Simulation summary

Within GGA-PBEsol, InMn2Rh3 (P4/mmm) (-1.6% uniaxial strain along [001]) is found to have a mean atomic volume of 14.2 Å³ per atom.